First-principles data

Calculations on tetragonal RbBr<sub>2</sub> in I4/mmm with r2SCAN, of the electrons alone, at long wavelengths yield a birefringence of 0.997 and an index of refraction of 1.946.
Calculations on orthorhombic BeInPO<sub>4</sub> in Pna2<sub>1</sub> with r2SCAN, of the electrons alone, at long wavelengths yield a birefringence of 0.301 and an index of refraction of 2.011.
With r2SCAN, of the electrons alone, at long wavelengths, we obtain for ThNF in R-3m a birefringence of 0.267 and an index of refraction of 2.223.